Simulation summary

| Formula | Symmetry | Case | Method | Length of lattice vector a [angstrom] | Lattice parameter c [angstrom] | Mean nearest-neighbor distance dNN of the dopant site [angstrom] | Volume change per atom [%] |
|---|---|---|---|---|---|---|---|
| tungsten oxide (WO3) | P63cm, hexagonal | Se incorporated on the O sublattice (next to 1 W), 1 of 18 replaced | HSE06 | 7.362 | 7.745 | 2.453 | 1.464 |